First-principles data

monoclinic Ge$_{8}$Cd$_{2}$SeS$_{5}$Te$_{4}$ (#8); PBEsol; average distance from the Ge site to its 6 nearest neighbors: 2.847 Å
monoclinic Ge$_{4}$Se$_{5}$S (#12); PBEsol; average distance from the Ge site to its 6 nearest neighbors: 2.617 Å
monoclinic PbGe$_{5}$Se$_{8}$ (#12); r²SCAN+rVV10; average distance from the Ge site to its 6 nearest neighbors: 2.724 Å
Ge2S3Se (Pm); r²SCAN+D3(BJ); average distance from the Ge site to its 6 nearest neighbors: 2.440 Å